Simulation summary

When PdPt6In (space group P4/mmm) is calculated with DFT (r2SCAN), the states at the Fermi level per eV per atom of its element (Pd 4d) is 0.96, the states at the Fermi level per eV per atom of its element (Pt 5d) is 1.12, the states at the Fermi level per eV per atom of its element (In 5s) is 0.063 and the states at the Fermi level per eV per atom of its element (In 5p) is 0.13.
We ran DFT (r2SCAN) on Cr3FePd12 (space group P4/mmm) and found that its states at the Fermi level per eV per atom of its element (Cr 3d) is 1.55, its states at the Fermi level per eV per atom of its element (Fe 3d) is 0.67 and its states at the Fermi level per eV per atom of its element (Pd 4d) is 1.01.
We ran DFT (r2SCAN) on Sn4Sc4La5 (space group I4/m, #87) and found that its states at the Fermi level per eV per atom of its element (La 5d) is 0.67, its states at the Fermi level per eV per atom of its element (La 4f) is 0.059, its states at the Fermi level per eV per atom of its element (Sc 3d) is 0.70, its states at the Fermi level per eV per atom of its element (Sn 5s) is 0.007 and its states at the Fermi level per eV per atom of its element (Sn 5p) is 0.13.
When Sc3MgPd4 (space group I4/mmm) is calculated with DFT (r2SCAN), the states at the Fermi level per eV per atom of its element (Sc 3d) is 0.70 and the states at the Fermi level per eV per atom of its element (Pd 4d) is 0.18.
We ran DFT (r2SCAN) on Zn8Ag2Cu (space group C2/m, #12) and found that its states at the Fermi level per eV per atom of its element (Cu 3d) is 0.065, its states at the Fermi level per eV per atom of its element (Ag 4d) is 0.027 and its states at the Fermi level per eV per atom of its element (Zn 3d) is 0.005.
When GaRh5Sc2 (space group Pbam, #55) is calculated with DFT (r2SCAN), the states at the Fermi level per eV per atom of its element (Sc 3d) is 0.30, the states at the Fermi level per eV per atom of its element (Rh 4d) is 0.76, the states at the Fermi level per eV per atom of its element (Ga 4s) is 0.042 and the states at the Fermi level per eV per atom of its element (Ga 4p) is 0.33.
We ran DFT (r2SCAN) on MnNiRhSn (space group F-43m) and found that its states at the Fermi level per eV per atom of its element (Mn 3d) is 0.30, its states at the Fermi level per eV per atom of its element (Ni 3d) is 1.36, its states at the Fermi level per eV per atom of its element (Rh 4d) is 0.90, its states at the Fermi level per eV per atom of its element (Sn 5s) is 0.045 and its states at the Fermi level per eV per atom of its element (Sn 5p) is 0.45.
When Ca6RhAu2 (space group P-62m) is calculated with DFT (r2SCAN), the states at the Fermi level per eV per atom of its element (Ca 3d) is 0.27, the states at the Fermi level per eV per atom of its element (Rh 4d) is 0.18 and the states at the Fermi level per eV per atom of its element (Au 5d) is 0.024.